At the LAK on r2SCAN geometries level, SiGe:O (F-43m, N_O = 3.7×10²⁰ cm⁻³, 1.56% of Ge sites) (ordered alloy, periodic array of neutral dopants, at the undoped r2SCAN lattice, site symmetry mm2, no spin-orbit coupling) (remark: not checked against measurements; other states lie between the host-like edges) shows a theoretical doping-induced band gap change between the host-like band edges of 0.000 eV.
According to DFT (r2SCAN), the Mn_Al–O_Ni pair with O off-center in nickel monoaluminide (space group #221) (CsCl type structure, 108-site supercell) (remark: not checked against measurements; may include binding to the vacancy beside O) has a maximum binding energy among the configurations examined (attraction positive) of 0.152 eV.
According to rev-vdW-DF2, the band of the rock of CH3 bonded to N (mixed with the rock of CH3 bonded to C; the lower in wavenumber of 2 such; 2 modes per cell) at the reacting site before the step O-Hf(NEtMe)(OH)2* + H2O → O-Hf(OH)3* + HNEtMe (earlier: Hf(NEtMe)4 binds at O-H and loses NEtMe as HNEtMe, then H2O replaces the grafted group's NEtMe with OH, releasing HNEtMe (twice)) on (101) surface of α-cristobalite SiO2 with 4.9 Q³ silanols/nm² (1.6 nm² cell) (remark: such values missed their lab check in r2SCAN+rVV10) has an ω_harm (intensity-weighted mean) of 1073 cm⁻¹.
According to r2SCAN+rVV10, a freestanding (211)-oriented antipolar Pbca ZrO2 thin film with a thickness of 5 cation layers (indexed on a 10.1 × 5.3 × 5.1 Å cell, at -3% biaxial strain, bare) (remark: not checked against measurements) has an interlayer separation Δz between cation planes 1 and 2 (plane 1 at the surface, two-face average) of 3.095 Å and an interlayer separation Δz between cation planes 2 and 3 (plane 1 at the surface, two-face average) of 3.044 Å.
At the HISS level, substitutional magnesium paired with interstitial hydrogen in cubic diamond (carbon) (net spin 1 μB at charge 0 and 0 μB at charge -1) (remark: such values missed their lab check) shows an energy released on relaxing charge state 0 from the equilibrium geometry of charge state -1 to its own of 0.22 eV, a Huang–Rhys S of the final charge state 0 after a vertical transition at the geometry of charge state -1 of 2.7, an effective harmonic phonon energy of the q = 0 potential energy curve in the 0/-1 configuration coordinate diagram of 83 meV, an energy released on relaxing charge state -1 from the equilibrium geometry of charge state 0 to its own of 0.23 eV, a Huang–Rhys S of the final charge state -1 after a vertical transition at the geometry of charge state 0 of 2.7 and an effective harmonic phonon energy of the q = -1 potential energy curve in the 0/-1 configuration coordinate diagram of 86 meV.
According to rev-vdW-DF2, the ring opening of adsorbed cyclo[CH(CH3)CH2N(CH3)2SiHO] to SiHN(CH2CH(CH3)(O))(CH3)2* on Ni(111) (remark: not checked against measurements) has a reaction energy for separately adsorbed reactants and products of 0.90 eV.
At the r2SCAN+rVV10 level, the band of the O-H stretch of OH bonded to two Hf (one mode per cell) at the reacting site before the step O-H* + SiMe3(NMe2) → O-SiMe3* + HNMe2 on amorphous HfO2 with 6.7 OH/nm² (1.2 nm² cell) (remark: such values missed their lab check in r2SCAN+rVV10; one small patch, and a learned potential made the glass) shows a harmonic vibrational frequency of 3856 cm⁻¹, an anharmonic vibrational frequency in the Morse approximation of 3669 cm⁻¹ and a harmonic band position after H → D exchange of 2808 cm⁻¹.
According to hybrid DFT (HSE06), gold substituting for zinc in ordered Mg0.25Zn0.75Se (space group #215) (an ordered alloy) has a r_min(Au–Se), charge state q = +1 of 2.51 Å, a gold displacement from the lattice site in the +1 charge state of 0.13 Å, a r_min(Au–Se), charge state q = -1 of 2.57 Å and a gold displacement from the lattice site in the -1 charge state of 0.01 Å.
At the DFT (r2SCAN) level, interstitial Cl in Mo3Si (space group Pm-3n) (most stable site, Cl next to 1 Si and 3 Mo) shows a d_min(Cl-Si) of 2.03 Å, a d_min(Cl-Mo) of 2.24 Å and a d(Cl–nearest ideal Si site) of 1.39 Å.
At the HSE06 on r2SCAN geometries level, InSb:Te (F-43m, N_Te = 9.0×10²⁰ cm⁻³, 6.25% of Sb sites) (periodic array of neutral dopants, at the undoped r2SCAN+rVV10 lattice, no spin-orbit coupling) (remark: not checked against measurements) shows a M_rms·V_cell for dopant scattering of electrons (q = 0.96 Å⁻¹, states 0.72 eV from Ec) of 41 eV Å³.
According to DFT-PBEsol, copper replacing tantalum at the 71-degree mixed (1/2)⟨111⟩ dislocation in tantalum metal (space group #229) (Burgers vector 1/2⟨111⟩, line along ⟨111⟩, glide plane (110), one defect per 8.5 Å of line) has a shortest interatomic distance to Cu at the core of 2.52 Å, a Löwdin charge on Cu at the dislocation core of 0.70 e, a distance from the dislocation core center to the most stable site of 1.5 Å and a percentage excess in Voronoi volume at its preferred site in the pristine core of -4.4 %.
At the DFT-PBEsol level, boron arsenide (space group #216) (under a constant hydrostatic tension of 2 GPa, in tension along [100], other stresses relaxed, stress and strain counted from the hydrostatic state) shows a σ_true (tension, ε = 30%) of 48.1 GPa, a σ_true (tension, ε = 32.5%) of 48.0 GPa, a σ_true (tension, ε = 35%) of 47.4 GPa and a σ_true (tension, ε = 37.5%) of 45.9 GPa.
At the LAK on r2SCAN geometries level, an In atom (with a share of the trapped electrons; neighbours O at 2.20, 2.26, 2.35, 2.48 and 2.64 Å; nearest metal In at 3.08 Å; 2.53 Å from the defect) at interstitial H (charge -1; as a hydroxyl; nearest metals Ga at 2.3 Å, Ga at 2.5 Å, In at 2.5 Å, Ga at 2.9 Å and In at 3.0 Å) in non-crystalline In-Ga oxide of metal composition In:Ga = 1:2 (remark: such values missed their lab check, which had only other elements; a learned potential made the glass; metals trap two of the electrons, and in HSE06 such forms are almost never as stable as charge +1; includes a lasting rearrangement of the glass) shows a ¹¹⁵In quadrupole coupling C_Q (eQV_zz/h) of -338 MHz and a quadrupole asymmetry parameter η of 0.51.
According to HSE06-D3(BJ) on r2SCAN+rVV10 geometries, one Se atom on free-standing graphene with a divacancy rebuilt as three pentagons and three heptagons (remark: barely checked against measurements) has a binding energy at the most stable site (relative to the free atom, positive if bound) of 1.33 eV.
At the r2SCAN ΔSCF level, Ca on Al's site next to F on O's site in alpha-Al2O3 (space group R-3c) (charge -2, atom: F with 2 Al at 1.79 to 2.02 Å, 1 Ca at 2.18 Å and 4 O at 2.19 to 2.33 Å, part of the defect) (remark: such values missed their lab check, which had only other elements) shows a F 1s BE shift referenced to the fluorine-on-oxygen defect with charge +1 of -4.31 eV, an initial-state component of the F 1s XPS chemical shift, referenced to fluorine substituting for oxygen in the +1 charge state of -4.24 eV and a F 1s XPS shift due to final-state effects (referenced to fluorine substituting for oxygen in the +1 charge state) of -0.07 eV.
According to DFT (r2SCAN), Ge substituting for Ga at the As core of a 90° Shockley partial in gallium(III) arsenide (space group #216) (Burgers vector 1/6⟨112⟩, line along ⟨110⟩, glide plane (111), core structure: glide set, with the double-period reconstruction, one defect per 16.0 Å of line) (remark: not checked against measurements; includes the potential of a charged line, which depends on the cell) has a core-site defect level (+1/-1) above bulk Ev of 0.34 eV, a core-site defect level (-1/-2) above bulk Ev of 0.46 eV and a core-site defect level (-2/-3) above bulk Ev of 0.72 eV.